First-principles data

The recoil ejection of F from the surface of fluorinated anatase TiO2(001), with 4.7 terminal F per nm² (PKA: outermost F with 1 F–Ti bond to the surface, direction: outward normal, cell: 1.28 nm², temperature: 0 K) was studied in r²SCAN molecular dynamics (remark: not checked against measurements), where its outward kinetic energy left to the F once it has escaped (estimated after a recoil of 7.188 eV) equals 0.24 eV and its outward kinetic energy left to the F once it has escaped (estimated after a recoil of 8.413 eV) equals 1.73 eV.